hcp Cu (P6₃/mmc), -0.8% biaxial strain in the (0001) plane by PBEsol => a 2.504 angstrom, lattice parameter c 4.143 angstrom, ρ 9.381 g/cc, average nearest-neighbour interatomic distance 2.504 angstrom, minimum distance from Cu to its nearest neighbors 2.504 angstrom, longest Cu bond length in the first coordination shell 2.526 angstrom; vs lab value: unstrained Cu (cubic, Fm-3m): density = 8.96 g/cm³ (298 K)